slab model of the tetragonal HfO2 (101) surface (P42/nmc, free-standing, 6 cation layers), indexed on a 3.6 × 3.6 × 5.2 Å cell, with 2 H2O taken up on each face, doped with 2 N for O and 1 O vacancy per 45 Å² cell, dopants in the outermost cation layer at the face with the lower vacuum level before doping by r2SCAN+rVV10 (remark: not checked against measurements; the doped film is only metastable) -> solution energy with NH3 consumed and H2O released 1.557 eV per N
free-standing (-111) slab of monoclinic (P21/c) ZrO2 with 6 cation layers, bare, doped with 1 N for O and 1 F for O per 44 Å² cell, dopants in the outermost cation layer by PBEsol on r2SCAN+rVV10 geometries (remark: not checked against measurements) -> energy of solution of N from HF and NH3, releasing H2O 0.852 eV per N, change in the vacuum level difference across the slab relative to the undoped slab (surface closer to the dopants minus surface farther away) -0.28 eV